Crystal & Symmetry & Theory & Result & measured \\
\hline
half-Heusler TaCoSb & - & r2SCAN & density 11.54 g/cm³; energy above competing phases 214 meV/atom; cohesive energy 5.16 eV/atom; states at Fermi level 0.95 per eV per atom & - \\
Li2PdSn & F-43m & r2SCAN & density 6.23 g/cm³; energy above competing phases -29 meV/atom; cohesive energy 3.20 eV/atom; states at Fermi level 0.33 per eV per atom & - \\
orthorhombic NbGe & Pnma, #62 & r2SCAN & density 8.24 g/cm³; cohesive energy 5.43 eV/atom; states at Fermi level 0.74 per eV per atom & - \\
monoclinic Rb2ZnSnTe4 & C2/c, #15 & r2SCAN+rVV10 & density 4.67 g/cm³; energy above competing phases 22 meV/atom; cohesive energy 2.86 eV/atom & - \\
orthorhombic Na2H & Ibam, #72 & r2SCAN+rVV10 & density 0.98 g/cm³; energy above competing phases 181 meV/atom; cohesive energy 1.55 eV/atom; states at Fermi level 0.24 per eV per atom & - \\
orthorhombic Ba2Sr2Al2TaNbO12 & Pmmm, #47 & HSE06 & density 6.62 g/cm³; energy above competing phases 22 meV/atom & - \\
tetragonal BeSiN2 & P-42c, #112 & r2SCAN+rVV10 & density 3.27 g/cm³; energy above competing phases 5 meV/atom; cohesive energy 6.03 eV/atom & BeSiN2 (wurtzite, P63mc): density 3.12 g/cm³ (pycnometric) \\
orthorhombic Sc2MgB6 & Pbam, #55 & r2SCAN & density 3.32 g/cm³; energy above competing phases 63 meV/atom; cohesive energy 5.82 eV/atom; states at Fermi level 0.19 per eV per atom & - \\
triclinic CsAg3Hg2SnAs4Se12 & P1, #1 & r2SCAN+rVV10 & density 5.69 g/cm³; cohesive energy 2.91 eV/atom & - \\
tetragonal Sc14Os3Te8 & P4/mnc, #128 & r2SCAN+rVV10 & density 6.23 g/cm³; energy above competing phases -49 meV/atom; cohesive energy 5.26 eV/atom; states at Fermi level 0.19 per eV per atom & - \\
monoclinic ZnNiPdO4 & P2/m, #10 & r2SCAN+U & density 6.39 g/cm³ & - \\
SrPo4Te3 & P3121 & r2SCAN+rVV10 & density 7.35 g/cm³; energy above competing phases 27 meV/atom; cohesive energy 2.88 eV/atom & - \\